Simulation summary

With r2SCAN meta-GGA, we obtain for Hf₃Mo₂C₄ (P3̄m1, #164) a magnetic moment per atom of 0.00 μB per atom. With r2SCAN meta-GGA, we obtain for Na₂CaP₄O₁₂ (P4/nbm, #125) a mass density of 2.90 g/cc, a formation energy ΔEcp relative to the most competing phases of -5 meV/atom and an E_coh per atom of 5.30 eV/atom. With r2SCAN+rVV10, we obtain for Au₃In₂(101̄2) (P3̄m1, #164) a γ_surf of 0.99 J/m2. With HSE06 hybrid DFT, we obtain for HfSnO4 (Pnc2) a computed smallest valence-to-conduction band separation at the same k-point of 4.80 eV. Calculations on ZnTe with 20% CdTe, doped with 10^17 cm⁻³ Li, grown at 950 °C with anion share 1 with VASP (PBEsol with hybrid band edges) (remark: in holes, at the solubility limit) yield a log₁₀ of the upper limit on doping in cm⁻³ of 18.53. Calculations on BeInGaTe4 (I-4) with HSE06 hybrid DFT yield a computed band gap of 1.63 eV. With r2SCAN+rVV10, we obtain for BC₂N (Amm2, #38) a heat of formation of -0.46 eV/atom. Calculations on the silicon (111) surface at +0.5% applied strain with CH₃ grafted on two-thirds of the sites and SiH₃ on the rest with DFT (PBEsol) yield an energy of grafting of 0.256 eV per site.